Calculated properties

Formula; System; Theory; Remark; s-projected atomic spin population (PAW sphere) [electrons]; α minus β p-electron population in the atom's PAW sphere [electrons]; d-orbital spin population in the atom's PAW sphere [electrons]
amorphous InGaZnO4 of low density (5.24 g/cm³); "In atom (neighbours O at 2.05, 2.10, 2.13, 2.18 and 2.19 Å; nearest metal Zn at 2.99 Å; 4.66 Å from the defect) at an O vacancy holding one H (charge 0; as H on metal; the missing O was bonded to 2 In and 1 Ga; nearest metals Ga at 1.9 Å, In at 2.3 Å, In at 2.4 Å, In at 2.9 Å and Ga at 3.2 Å)"; r²SCAN; "a learned potential made the glass; this form is never the stable one in HSE06"; 0.004; 0.001; 0.000